HSE predicts that stannite Cu2CdSnTe4 (remark: doubtful) has a calculated largest gap near EF of 0.688 eV.
rVV10 predicts that the point defect Se_S (site 3 of 3) in Pt2S3 (platinum sulfide) (C2/m) (1 in 18) has an energy of substitution of 0.23 eV.
PBEsol+DMFT predicts that NiSn2 (Fm-3m) has a largest lasting magnetic moment of any d shell in the paramagnetic regime of 0.039 μB and a largest instantaneous d-electron local moment of 0.954 μB.
EV93 predicts that the point defect Zr_Bi in tetragonal zircon BiVO4 (I4_1/amd) (1 in 6) has a net magnetic moment of the simulation cell (spin only) of 1.002 μB and a maximum local spin moment of 0.213 μB.
r²SCAN+SOC predicts that a (100) slab of MgLaSn intermetallic (I4/mmm) (4.5 Å film) (remark: doubtful: it includes the strain energy of another functional's geometry) has a surface formation energy of 1.00 J m⁻².
GGA-PBEsol gives IrRhZnGa intermetallic (F-43m) an enthalpy of formation of -0.49 eV/atom.
WC gives Pd5Cu4 intermetallic (I4/mmm) a DOS within ~0.2 eV of EF of 0.770 states/eV per atom.
GGA-PBEsol gives a (100) slab of Zr6B2CS3 (C2/m) (22.5 Å film) a DOS within ~0.2 eV of EF of 0.329 states/eV per atom.
HSE predicts that the point defect Al_Sn (site 2 of 2) in Sn2BiTaO6 (tin bismuth tantalum oxide) (R3) (1 in 8) (remark: doubtful: it includes the strain energy of another functional's geometry) has an energy of substitution of -0.92 eV.
vdW-DF3-opt2 gives P substituting for Cu in chalcopyrite CuBSe2 (I-42d) (1 in 8) (remark: doubtful: it includes the strain energy of another functional's geometry) an energy of substitution of 2.89 eV.
r²SCAN predicts that the point defect Au_Mg× in Mg2RhAu4 intermetallic (I4/mmm) (28-atom cell) has a mean outward NN displacement Δr around the defect of 0.025 Å and a largest displacement of a host atom of 0.031 Å.
BEEF-vdW gives a (100) slab of Cs2PdH4 (cesium palladium hydride) (P4_2/mnm) (12.2 Å film) an E_vac − E_VBM of 4.27 eV.
r²SCAN+SOC gives the point defect Ba_La in LaPd5P (lanthanum palladium phosphide) (P4/mmm) (1 in 4) a DOS within ~0.4 eV of EF of 0.341 states/eV per atom.
HSE predicts that the point defect Si_P (next to 3 Al and 1 In) in InAl5P6 (indium aluminum phosphide) (C222) (1 in 12) has a calculated largest gap near EF of 1.421 eV and a calculated gap between the highest occupied and lowest unoccupied levels of 0.000 eV.
GGA-PBEsol predicts that a (111) film of Ir6Al2B (about 9 Å thick (on the ordered crystal's own axes), with In for the outermost Al) has a vacuum work function of 5.15 eV.
SevenNet-0 (machine-learned potential) gives the point defect Te_Os× in RuOsTe4 (ruthenium osmium telluride) (P2/m) (24-atom cell, from the pure elements) a defect formation energy of 1.22 eV.
HSE predicts that the (10-10) surface of Mg4Au3In (R-3m) (6.8 Å film) has a calculated band gap of 0.00 eV.
PBEsol+D3(BJ) predicts that the point defect Se_i× in LiHSe (Cc) (72-atom cell, from the pure elements) (remark: doubtful: it includes the strain energy of another functional's geometry) has a defect formation energy of 0.49 eV.
HSE predicts that a (11-20) slab of ScPtNiGa intermetallic (P6_3mc) (10.4 Å film) has a DOS within ~0.2 eV of EF of 0.439 states/eV per atom.
r²SCAN predicts that a (010) slab of Ca4PBr5 (C2/m) (4.2 Å film) has an EA of 2.65 eV.
PBEsol+DMFT gives the point defect Si_Al in Ca2MnAlO5 (calcium manganese aluminum oxide) (Cm) (1 in 4) a largest lasting magnetic moment of any d shell in the paramagnetic regime of 4.262 μB and a largest instantaneous d-electron local moment of 4.344 μB.
GGA-PBEsol predicts that a neutral V interstitial in Ta4V2C3 (P3m1) (36-atom cell) has a DOS within ~0.4 eV of EF of 0.465 states/eV per atom.
GGA-PBEsol predicts that a (11-20) slab of HfZr3Sb2P2 (P3m1) (5.7 Å film) has a surface formation energy of 1.71 J m⁻².
GGA-PBEsol predicts that the point defect As_Bi in Zr6CuBi2 intermetallic (P31m) (1 in 6) has an energy of substitution of -1.36 eV.
MACE-MPA-0 (machine-learned potential) predicts that Co10Ni3Pt3 intermetallic (Imm2) has a transverse sound velocity vt of the polycrystalline aggregate of 3.048 km/s and a Debye characteristic temperature from elastic data of 442.1 K.
HISS gives a (0001) slab of YLuO3 (yttrium lutetium oxide) (R-3) (19.8 Å film) (remark: doubtful: it includes the strain energy of another functional's geometry) a surface formation energy of 1.63 J m⁻².
WC gives a (100) slab of ScNb2Si2 (scandium niobium silicide) (P4/mbm) (17.1 Å film) (remark: doubtful: it includes the strain energy of another functional's geometry) a surface formation energy of 2.73 J m⁻².
HSE predicts that a (010) slab of Mg2PtPd3 intermetallic (Cmmm) (18.2 Å film) (remark: doubtful: it includes the strain energy of another functional's geometry) has a surface formation energy of 1.34 J m⁻².
WC gives a (110) slab of Mn2NiAl3 intermetallic (P4/mmm) (5.9 Å film) (remark: doubtful: it includes the strain energy of another functional's geometry) a surface formation energy of 2.17 J m⁻².
GGA-PBEsol predicts that a (100) slab of Ag2InBS4 (I-4) (11.1 Å film) has a surface formation energy of 0.67 J m⁻².
TASK gives the (100) surface of GaAl2As3 (Pmn21) (10.0 Å film) an E_vac − E_VBM of 5.55 eV.
r²SCAN gives the point defect H_i× in LaFeIn5 intermetallic (P4/mmm) (28-atom cell) (remark: not the ground state) a DOS within ~0.4 eV of EF of 0.482 states/eV per atom, a DOS spin polarization near EF of -18.68 %, a net magnetic moment of the simulation cell (spin only) of 7.113 μB and a maximum local spin moment of 2.313 μB.